Sc on Hf's site next to interstitial H in HfZrO4 in Pc (net spin 0 μB at charge 0 and 1 μB at charge -1) was studied in DFT (r2SCAN) (remark: one charge is never the lowest (negative U); one charge would lose its carrier to a band; such energies were too low in their lab check), where its vertical photoionization energy for electron emission from charge state -1 equals 0.96 eV.